(101)-oriented Cu5Au4Ni surface [P4/mmm], 11.0 Å slab | r²SCAN | surface formation energy: 1.46 J m-2
(11-20)-oriented HfZnN2 surface [R-3m], 6.6 Å slab | r²SCAN | surface formation energy: 1.29 J m-2
(100)-oriented NiPdLaSb2 surface [P4/nmm], 6.8 Å slab | LDA (remark: doubtful) | density of states within about 0.2 eV of the Fermi energy: 0.576 states/eV per atom
Ag3Cu2Al5 [Cm], Zn substituting for Al (next to 1 Ag, 6 Al and 5 Cu), 1 in 15 | GGA-PBEsol | ΔE_sub: -0.09 eV
Ba2F2BrI [P4mm], neutral F interstitial, 24-atom cell | r²SCAN | max. displacement of host atoms: 0.491 Å
Mo5WN6 [R32], Sb at the Mo position (SbMo) (site 1 of 3), 1-in-20 replacement | r²SCAN | ΔE_sub: 3.91 eV
W [Pm-3n], Ca substituting for W (12-fold site), 1 in 32 | SevenNet-0 (machine-learned potential) | ΔE_sub: 3.34 eV
Yb7Au3 [P63mc], La substituting for Yb (site 1 of 3), 1 in 28 | BEEF-vdW (remark: doubtful: it includes the strain energy of another functional's geometry) | ΔE_sub: 0.52 eV
Na2PdH4 [I4/mmm] | LDA | calculated VBM–CBM gap: 2.08 eV
BaAgO2 [P4/mmm] | GGA-PBEsol | density of states within about 0.4 eV of the Fermi energy: 0.226 states/eV per atom
GeSi5 [P-6m2], Ga substituting for Si (site 2 of 5), 1 in 40 | WC (remark: doubtful) | net spin magnetization integrated over the cell: 0.312 Bohr magnetons | largest local magnetic moment (spin contribution): 0.021 Bohr magnetons
Zn5Rh2La [Immm], Ag at the Zn position (AgZn) (9-fold site), 1-in-20 replacement | GGA-PBEsol | ΔE_sub: 0.51 eV